compound & space group & theory & maximum local magnetic moment [μB] & volume magnetization μ$_{0M}$ [T] & FM stabilisation energy against the most favourable competing order [meV per magnetic atom] \\
\hline
VCuF$_{7}$ & C2/m, No. 12 & r²SCAN+U & 0.74 & 0.00 & -61.5 \\